{"formula": "bismuth niobium selenide (BiNbSe4)", "sg": "Cmmm, #65", "xc": "r²SCAN", "remark": "doubtful", "average DOS within approximately ±0.2 eV of the Fermi level [states/eV per atom]": 0.215}
{"formula": "CuAu-I ordered InGaAs2", "sg": "P-4m2", "xc": "GGA-PBE", "volume [Å³ per atom]": 27}
{"formula": "rocksalt indium monoantimonide", "sg": "Fm-3m, #225", "case": "+1.5% (001) biaxial strain", "xc": "SevenNet-l3i5 (machine-learned potential)", "elastic strain energy [meV per atom]": 3.944, "avg. in-plane stress (+ = tension) [GPa]": 1.406}
{"formula": "ZnHgTe2", "sg": "P3m1", "xc": "Stillinger-Weber (force field)", "bulk modulus K [GPa]": 48}